Computed values

At the DD-PBE0 on HSE06 geometries level, an O-site vacancy (V_O) in monoclinic hafnium dioxide (charge -1, spin 1/2, on the O site with 4 Hf at a mean 2.20 Å, about C1 symmetry, nucleus: Hf with 6 O at 2.08 to 2.26 Å, with the most spin) (remark: hardly checked against measurements for such a metal; the orbital term is left out, and may be large; the isotropic part lacks core polarization) shows a ¹⁷⁷Hf isotropic hyperfine parameter a_iso of -10.8 MHz and a dipolar ¹⁷⁷Hf hyperfine coupling constant T (A∥ = a_iso + 2T) of 6.74 MHz.